AgCu<sub>2</sub>TaSe<sub>4</sub> [P-42m, tetragonal] by r2SCAN and r2SCAN+rVV10 (remark: signs depend on the cell's orientation) => ionic part of the EO coefficient r<sub>41</sub> -0.23 pm/V, ionic part of the EO coefficient r<sub>63</sub> -0.21 pm/V
Ba2Sc2O5 [Ima2] by r2SCAN (remark: signs depend on the cell's orientation) => ionic part of the EO coefficient r<sub>33</sub> -1.96 pm/V, ionic part of the EO coefficient r<sub>13</sub> 1.69 pm/V, ionic part of the EO coefficient r<sub>51</sub> 1.33 pm/V, ionic part of the EO coefficient r<sub>42</sub> 0.48 pm/V, ionic part of the EO coefficient r<sub>23</sub> 0.34 pm/V
Mo3Se4S2 [P3m1] by r2SCAN and r2SCAN+rVV10 (remark: signs depend on the cell's orientation) => ionic part of the EO coefficient r<sub>33</sub> 0.04 pm/V, ionic part of the EO coefficient r<sub>51</sub> -0.04 pm/V, ionic part of the EO coefficient r<sub>22</sub> 0.04 pm/V, ionic part of the EO coefficient r<sub>13</sub> 0.00 pm/V
La2Cu2O2TeS [P4mm] by r2SCAN (remark: signs depend on the cell's orientation) => ionic part of the EO coefficient r<sub>51</sub> 3.08 pm/V, ionic part of the EO coefficient r<sub>33</sub> 1.21 pm/V, ionic part of the EO coefficient r<sub>13</sub> -0.50 pm/V
CuCdAlS<sub>3</sub> [Cm, monoclinic] by r2SCAN (remark: signs depend on the cell's orientation) => ionic part of the EO coefficient r<sub>11</sub> -1.00 pm/V, ionic part of the EO coefficient r<sub>33</sub> 0.41 pm/V, ionic part of the EO coefficient r<sub>23</sub> -0.42 pm/V, ionic part of the EO coefficient r<sub>42</sub> -0.90 pm/V, ionic part of the EO coefficient r<sub>31</sub> 0.99 pm/V, ionic part of the EO coefficient r<sub>13</sub> 0.36 pm/V
Y<sub>3</sub>AlSe<sub>6</sub> [Cmc2<sub>1</sub>, orthorhombic] by r2SCAN and r2SCAN+rVV10 (remark: signs depend on the cell's orientation) => ionic part of the EO coefficient r<sub>33</sub> 1.34 pm/V, ionic part of the EO coefficient r<sub>23</sub> -0.69 pm/V, ionic part of the EO coefficient r<sub>42</sub> -0.32 pm/V, ionic part of the EO coefficient r<sub>51</sub> -0.22 pm/V, ionic part of the EO coefficient r<sub>13</sub> -0.19 pm/V
TiIrZnAl [F-43m, cubic] by r2SCAN (remark: signs depend on the cell's orientation) => ionic part of the EO coefficient r<sub>41</sub> -0.53 pm/V
SrSnSi<sub>3</sub>O<sub>9</sub> [P-6c2, hexagonal] by r2SCAN (remark: signs depend on the cell's orientation) => ionic part of the EO coefficient r<sub>22</sub> -0.55 pm/V
CaAlPO [Pmc2<sub>1</sub>, orthorhombic] by r2SCAN (remark: signs depend on the cell's orientation) => ionic part of the EO coefficient r<sub>33</sub> 0.75 pm/V, ionic part of the EO coefficient r<sub>23</sub> 0.89 pm/V, ionic part of the EO coefficient r<sub>13</sub> 0.58 pm/V, ionic part of the EO coefficient r<sub>42</sub> 0.44 pm/V, ionic part of the EO coefficient r<sub>51</sub> 0.25 pm/V
ZnInGaTe2Se2 [C2] by r2SCAN and r2SCAN+rVV10 (remark: signs depend on the cell's orientation) => ionic part of the EO coefficient r<sub>12</sub> 0.54 pm/V, ionic part of the EO coefficient r<sub>61</sub> 0.03 pm/V, ionic part of the EO coefficient r<sub>43</sub> -1.21 pm/V, ionic part of the EO coefficient r<sub>32</sub> -0.10 pm/V, ionic part of the EO coefficient r<sub>22</sub> 0.31 pm/V, ionic part of the EO coefficient r<sub>41</sub> -0.27 pm/V
SrCa3Sn4O12 [Pm] by r2SCAN (remark: signs depend on the cell's orientation) => ionic part of the EO coefficient r<sub>11</sub> -0.14 pm/V, ionic part of the EO coefficient r<sub>62</sub> 0.19 pm/V, ionic part of the EO coefficient r<sub>51</sub> 0.12 pm/V, ionic part of the EO coefficient r<sub>42</sub> 0.06 pm/V, ionic part of the EO coefficient r<sub>31</sub> 0.09 pm/V, ionic part of the EO coefficient r<sub>53</sub> 0.06 pm/V
CaAlSiH [P3m1, trigonal] by r2SCAN (remark: signs depend on the cell's orientation) => ionic part of the EO coefficient r<sub>33</sub> 0.73 pm/V, ionic part of the EO coefficient r<sub>51</sub> 0.80 pm/V, ionic part of the EO coefficient r<sub>22</sub> 0.75 pm/V, ionic part of the EO coefficient r<sub>13</sub> 1.03 pm/V